HgSnSe [P3m1, #156] by GGA-PBEsol (remark: without LO-TO splitting) → highest optical phonon frequency at Γ 131 cm-1
Sc$_{4}$S [R$\bar{3}$m, #166] by GGA-PBEsol (remark: without LO-TO splitting) → highest optical phonon frequency at Γ 361 cm-1
NaHClBr [Cm, #8] by PET-OMAD-S (machine-learned potential) (remark: without LO-TO splitting) → highest optical phonon frequency at Γ 1241 cm-1
AgZnAsO$_{4}$ [I$\bar{4}$, #82] by GGA-PBEsol (remark: without LO-TO splitting) → highest optical phonon frequency at Γ 791 cm-1
AgP$_{3}$O$_{8}$ [C2/m, #12] by MACE-MPA-0 (machine-learned potential) (remark: without LO-TO splitting) → highest optical phonon frequency at Γ 1186 cm-1
YPt$_{4}$Ge [Pmma, #51] by PET-OMAD-S (machine-learned potential) (remark: without LO-TO splitting) → highest optical phonon frequency at Γ 242 cm-1
Ir$_{5}$Rh$_{4}$Co [P4/mmm, #123] by GGA-PBEsol (remark: without LO-TO splitting) → highest optical phonon frequency at Γ 261 cm-1
La$_{2}$SbSe [R$\bar{3}$m, #166] by GGA-PBEsol (remark: without LO-TO splitting) → highest optical phonon frequency at Γ 162 cm-1